Simulation summary

PBEsol predicts that LiTaO<sub>3</sub> (lithium tantalate) (Cmcm) (remark: without LO-TO splitting) has a highest zone-center phonon frequency of 878 cm⁻¹. rSCAN predicts that TiWCN (P3m1) (remark: doubtful: it includes the strain energy of another functional's geometry) has a formation energy of -0.6 eV per atom. PET-OMat-S (machine-learned potential) predicts that ScCuZn (Cmcm) has a volume of 16 Å³ per atom. HSE06@PBE predicts that In3AlO6 (R3) (-1.6% uniaxial strain along [0001]) has a calculated band gap of 3.1 eV. rSCAN gives WMo<sub>2</sub>HfTe<sub>8</sub> (Pm) a calculated band gap of 0.0 eV. HSE06@PBE gives SiO<sub>2</sub> (silica) (P1) a calculated band gap of 7.5 eV. Experimentally, SiO2 (amorphous, fused silica) has a band gap of 9.0 eV (298 K). PBEsol+U gives CuGeO<sub>2</sub> (P4/nmm) (at 5 gigapascals) a volume of 13 Å³ per atom. MACE-MPA-0 (machine-learned potential) predicts that Cu2InGaO4 (P-3m1) (remark: without LO-TO splitting) has a highest zone-center phonon frequency of 658 cm⁻¹. PBEsol predicts that CoCu2 (I4/mmm) (+3.6% shear strain between [001] and [100]) has a net magnetic moment of 0.5 μB per atom. r2SCAN predicts that Cd<sub>3</sub>HgZnSe<sub>5</sub> (Cc) has a mean electron effective mass of 0.07 electron masses. r2SCAN predicts that chalcopyrite lithium gallium telluride (I-42d) has a volume of 30 Å³ per atom. PBEsol gives Cd<sub>5</sub>S<sub>2</sub>Se<sub>2</sub>Te (I-4m2) (remark: without LO-TO splitting) a highest zone-center phonon frequency of 263 cm⁻¹. SevenNet-l3i5 (machine-learned potential) predicts that MgZn<sub>2</sub>O<sub>3</sub> (P3m1) (biaxial ε<sub>∥</sub> = +0.75%, (0001) plane) has a volume of 12 Å³ per atom. PBE+U gives Rb<sub>2</sub>KMn<sub>3</sub>F<sub>9</sub> (P6<sub>3</sub>/mmc) a lattice constant a of 6.145 Å and a lattice constant c of 15.14 Å. PBE predicts that CdZnSeTe (P3m1) (biaxial ε<sub>∥</sub> = -0.5%, (0001) plane) has a lowest optical phonon at the zone centre (negative if imaginary) of -29.87 cm⁻¹. LDA predicts that PbCd<sub>4</sub>Se<sub>5</sub> (C2/m) has a formation energy of -0.5 eV per atom. r2SCAN predicts that AgCuCr<sub>3</sub>O<sub>7</sub> (Fmmm) has a largest spin moment on one atom of 2.480 μB. r2SCAN predicts that a sheet of Si3H has an ionization potential of 4.8 eV. PBEsol predicts that Cr<sub>6</sub>CdGe (Pm-3) (biaxial ε<sub>∥</sub> = +1.6%, (001) plane) has a volume of 13 Å³ per atom. PBE gives CdZn<sub>5</sub>S<sub>6</sub> (Cm) (biaxial ε<sub>∥</sub> = +1.6%, (100) plane) an energy relative to the unstrained cell of 3.596 meV/atom and a mean in-plane stress, positive in tension of 1.805 GPa. SCAN gives KBiHf<sub>2</sub>O<sub>6</sub> (Pmm2) (remark: doubtful) a hole mass (harmonic mean over directions) of 1.711 m_e. HSE06 gives MgSO (R3m) (+0.8% biaxial strain in the (0001) plane) a calculated smallest direct gap of 0.679 eV. GW (G0W0 from PBE) gives rutile hafnium oxide a calculated band gap of 5.6 eV. In experiments on HfO2 (monoclinic, P21/c), the band gap is 6.0 eV (approximate). HSE06@PBE gives Zr<sub>3</sub>Si<sub>3</sub>N<sub>8</sub> (R3) a calculated band gap of 3.8 eV.